full-Heusler Co2FeSn by HSE06 -> min. optical phonon freq. at Γ (imag. as negative) 152.9 1/cm
monoclinic Ag2GeS3 (space group Cc), -1% (010) biaxial strain by PBEsol -> min. optical phonon freq. at Γ (imag. as negative) 21.17 1/cm
Ca2LaSi6 (space group P6/mmm) by PBEsol -> min. optical phonon freq. at Γ (imag. as negative) 77.87 1/cm
trigonal In3Ga3Sb5As (space group P3m1) by r2SCAN -> min. optical phonon freq. at Γ (imag. as negative) 26.05 1/cm, Tr(κL)/3 at 300 K 12.07 W/mK, lattice thermal conductivity perpendicular to the c axis at 300 K 13.31 W/mK, directionally averaged lattice thermal conductivity at 300 K without isotope scattering 12.18 W/mK